DFT results

## PtNiZn3 in C2/c, (001) surface, 4.3 Å film
DFT-HSE06 results
remark: doubtful
near-Fermi-level density of states (DOS, window half-width ≈ 0.2 eV): 0.382 states/eV per atom

## Sc-Ag-Cu-Al compound Sc₄Ag₂CuAl in R3̄m
r²SCAN+D3(BJ)-ATM results
near-Fermi-level density of states (DOS, window half-width ≈ 0.2 eV): 0.718 states/eV per atom